With DFT (PBEsol), we obtain for the point defect Zn_In× in InN₂Ti₄Zn (P6̄m2) (32-atom host supercell, chemical potentials taken from the elemental phases) a formation energy of 0.09 eV.
With DFT (r2SCAN), we obtain for a neutral U vacancy in UMnO4 (Imma) (24-atom cell, from the pure elements) a formation energy of 12.92 eV.
With DFT (LDA), we obtain for the point defect Bᵢ× in SSb₃Te₂ (P3̄m1) (48-atom host supercell, chemical potentials taken from the elemental phases) (remark: doubtful: it includes the strain energy of another functional's geometry) a formation energy of 2.47 eV.
With vdW-DF3-opt1, we obtain for the point defect Liᵢ× in Al₇AsGaP₇ (Cm) (32-atom host supercell, chemical potentials taken from the elemental phases) (remark: doubtful: it includes the strain energy of another functional's geometry) a formation energy of 0.33 eV.
Calculations on the point defect Fᵢ× in ordered NbAs₀.₅P₀.₅ (Pc) (32-atom host supercell, chemical potentials taken from the elemental phases) with PET-MAD-S 1.6 (machine-learned potential) yield a formation energy of -1.51 eV.
With DFT (r2SCAN), we obtain for the point defect Se_S× in SSe₂Sr₃ (P3̄m1) (24-atom host supercell, chemical potentials taken from the elemental phases) a formation energy of 0.22 eV.
Calculations on a neutral Nb-on-Ni antisite (site 3 of 3) in NbNi7 (P-6m2) (24-atom cell, Nb-rich) with AM05 (remark: doubtful: it includes the strain energy of another functional's geometry) yield a formation energy of 0.18 eV.
With r2SCAN+D3(BJ), we obtain for the point defect Gaᵢ× in Ga₆N₈SnZn (Pm) (32-atom host supercell, chemical potentials taken from the elemental phases) a formation energy of 6.37 eV.
With DFT (r2SCAN), we obtain for the point defect V_Si× in CaSiSr (F4̄3m) (24-atom host supercell, chemical potentials taken from the elemental phases) a formation energy of 2.17 eV.
Calculations on the point defect V_Se× (4-fold site) in Cr₃Se₄ (P1̄) (28-atom host supercell, Cr-rich regime) with DFT (PBEsol) yield a formation energy of 1.81 eV.
With DFT (LDA), we obtain for a neutral B interstitial in Sr3Ta4O12 (Im-3) (38-atom cell, from the pure elements) (remark: doubtful: it includes the strain energy of another functional's geometry) a formation energy of 3.70 eV.
Calculations on a neutral Zr vacancy (12-fold site) in Zr3Ni4Si4 (Immm) (33-atom cell, from the pure elements) with hybrid DFT (HSE06) (remark: doubtful: it includes the strain energy of another functional's geometry) yield a formation energy of 4.81 eV.
Calculations on the point defect V_Sb× (site 2 of 4) in Al₃PSb₂ (Pm) (48-atom host supercell, chemical potentials taken from the elemental phases) with MS-PBEl (remark: doubtful: it includes the strain energy of another functional's geometry) yield a formation energy of 3.31 eV.
Calculations on a neutral Mn vacancy in MnIr2Co (P4/mmm) (32-atom cell, from the pure elements) with r2SCAN+rVV10 yield a formation energy of 3.11 eV.
With DFT (PBEsol), we obtain for the point defect V_Ti× (next to 6 N) in CMoNTi (P3̄m1) (32-atom host supercell, chemical potentials taken from the elemental phases) a formation energy of 3.01 eV.
Calculations on the point defect In_Ga× (site 2 of 2) in Al₃Ga₂InSb₆ (Cm) (36-atom host supercell, chemical potentials taken from the elemental phases) with DFT (PBEsol) yield a formation energy of 0.16 eV.